DFT results

1. CaSc2Pd4Ge4 in Immm: DFT (r2SCAN) optical dielectric constant (real part, 633 nm) 9.5, dielectric loss factor ε″ at 633 nm wavelength 18
2. tetragonal PdPt2Au9 in No. 123: DFT (r2SCAN) optical dielectric constant (real part, 633 nm) -7.2, dielectric loss factor ε″ at 633 nm wavelength 14
3. Mg7Pd in R-3m: DFT (r2SCAN) optical dielectric constant (real part, 633 nm) -28, dielectric loss factor ε″ at 633 nm wavelength 19
4. hexagonal Ba2RhCu in No. 194: r²SCAN+rVV10 optical dielectric constant (real part, 633 nm) 3.4, dielectric loss factor ε″ at 633 nm wavelength 12
5. ZrNbMn in I4mm: DFT (r2SCAN) optical dielectric constant (real part, 633 nm) -6.1, dielectric loss factor ε″ at 633 nm wavelength 26
6. orthorhombic Ti4CSb2 in No. 55: DFT (r2SCAN) optical dielectric constant (real part, 633 nm) 3.5, dielectric loss factor ε″ at 633 nm wavelength 17
7. tetragonal BaIn6Bi2 in No. 123: r²SCAN+rVV10 optical dielectric constant (real part, 633 nm) -23, dielectric loss factor ε″ at 633 nm wavelength 28
8. CaAu2Al3 in C2/m: DFT (r2SCAN) optical dielectric constant (real part, 633 nm) -8.0, dielectric loss factor ε″ at 633 nm wavelength 13
9. Mg2Rh5GeSi2 in P4/mbm: DFT (r2SCAN) optical dielectric constant (real part, 633 nm) -0.05, dielectric loss factor ε″ at 633 nm wavelength 16
10. orthorhombic CoSnS in No. 31: DFT (r2SCAN) optical dielectric constant (real part, 633 nm) 13, dielectric loss factor ε″ at 633 nm wavelength 21
11. tetragonal MgRhIn in No. 131: DFT (r2SCAN) optical dielectric constant (real part, 633 nm) -3.4, dielectric loss factor ε″ at 633 nm wavelength 7.7
12. Nb3PdAu in I4mm: DFT (r2SCAN) optical dielectric constant (real part, 633 nm) 3.7, dielectric loss factor ε″ at 633 nm wavelength 27
13. Ba3CaAl8 in R3m: DFT (r2SCAN) optical dielectric constant (real part, 633 nm) -8.6, dielectric loss factor ε″ at 633 nm wavelength 19
14. trigonal PdPt2Sn6 in No. 164: DFT (r2SCAN) optical dielectric constant (real part, 633 nm) 0.89, dielectric loss factor ε″ at 633 nm wavelength 31
15. hexagonal Ca3Mg4 in No. 176: DFT (r2SCAN) optical dielectric constant (real part, 633 nm) -13, dielectric loss factor ε″ at 633 nm wavelength 6.2
16. orthorhombic Ca3Ni3Zn in No. 63: DFT (r2SCAN) optical dielectric constant (real part, 633 nm) -3.6, dielectric loss factor ε″ at 633 nm wavelength 14
17. orthorhombic ScCoGe3 in No. 65: DFT (r2SCAN) optical dielectric constant (real part, 633 nm) 11, dielectric loss factor ε″ at 633 nm wavelength 21
18. monoclinic Y6TeSe3S2 in No. 12: DFT (r2SCAN) optical dielectric constant (real part, 633 nm) -6.0, dielectric loss factor ε″ at 633 nm wavelength 5.6
19. orthorhombic Sc4Mg2Zr in No. 65: DFT (r2SCAN) optical dielectric constant (real part, 633 nm) -10, dielectric loss factor ε″ at 633 nm wavelength 15
20. monoclinic La3Mg7Ag4 in No. 12: DFT (r2SCAN) optical dielectric constant (real part, 633 nm) -12, dielectric loss factor ε″ at 633 nm wavelength 14
21. Zr6Sn2P in P-62m: DFT (r2SCAN) optical dielectric constant (real part, 633 nm) -4.9, dielectric loss factor ε″ at 633 nm wavelength 21
22. tetragonal HfNbAl6 in No. 123: DFT (r2SCAN) optical dielectric constant (real part, 633 nm) 13, dielectric loss factor ε″ at 633 nm wavelength 24
23. orthorhombic Hf3Rh2Si3 in No. 63: DFT (r2SCAN) optical dielectric constant (real part, 633 nm) 4.8, dielectric loss factor ε″ at 633 nm wavelength 19
24. tetragonal Ca2ZrRh4As3 in No. 115: DFT (r2SCAN) optical dielectric constant (real part, 633 nm) 7.6, dielectric loss factor ε″ at 633 nm wavelength 17
25. LaRu3B2 in P6/mmm: DFT (r2SCAN) optical dielectric constant (real part, 633 nm) 0.74, dielectric loss factor ε″ at 633 nm wavelength 14
26. rhombohedral CaMgAg2 in No. 166: DFT (r2SCAN) optical dielectric constant (real part, 633 nm) -12, dielectric loss factor ε″ at 633 nm wavelength 8.0
27. hexagonal TiMoGaC in No. 186: DFT (r2SCAN) optical dielectric constant (real part, 633 nm) 7.6, dielectric loss factor ε″ at 633 nm wavelength 18
28. monoclinic TaMo2Se6 in No. 12: r²SCAN+rVV10 optical dielectric constant (real part, 633 nm) 9.3, dielectric loss factor ε″ at 633 nm wavelength 8.2
29. Sn6AsSe3S2 in C2/m: r²SCAN+rVV10 optical dielectric constant (real part, 633 nm) 18, dielectric loss factor ε″ at 633 nm wavelength 35
30. tetragonal Sr2MgPt3Zn4 in No. 115: DFT (r2SCAN) optical dielectric constant (real part, 633 nm) -10, dielectric loss factor ε″ at 633 nm wavelength 18
31. monoclinic Zr2PdZn2 in No. 12: DFT (r2SCAN) optical dielectric constant (real part, 633 nm) -5.9, dielectric loss factor ε″ at 633 nm wavelength 19
32. monoclinic Zr2NiAl in No. 11: DFT (r2SCAN) optical dielectric constant (real part, 633 nm) 3.5, dielectric loss factor ε″ at 633 nm wavelength 21